Within PET-MAD-S 1.6 (machine-learned potential), a Ge₂STe(010) slab (Cm) (17.9 Å thick film) is found to have a specific surface energy of 0.3 J/m^2.
A (001)-oriented surface of titanium vanadium oxide TiV₃O₈ (Immm) (9.8 Å thick film) was studied in r²SCAN (remark: doubtful: it includes the strain energy of another functional's geometry), where its specific surface energy equals 0.5 J/m^2.
Within PBEsol, a Bi₂O₂Se(101) slab (I4/mmm) (11.2 Å thick film) (remark: doubtful: it includes the strain energy of another functional's geometry) is found to have a specific surface energy of 0.5 J/m^2.
Within PBE, a Ti₂SiGe₃(100) slab (C2) (4.3 Å thick film) is found to have a specific surface energy of 1.2 J/m^2.
A (0001)-oriented surface of magnesium copper oxide MgCuO₃ (R3̄) (18.2 Å thick film) was studied in PET-OMat-S (machine-learned potential), where its specific surface energy equals 0.7 J/m^2.
a hexagonal InN(112̄0) slab (7.2 Å thick film) was studied in r²SCAN, where its specific surface energy equals 1.5 J/m^2.
Within PBE, a fluorite-type CoSi₂(110) slab (3.8 Å thick film) (remark: doubtful: it includes the strain energy of another functional's geometry) is found to have a specific surface energy of 1.6 J/m^2.
Within PET-OMAD-S (machine-learned potential), the (11-20) surface of InGaAl2P4 (R3m) (3.9 Å film) is found to have a specific surface energy of 0.7 J/m^2.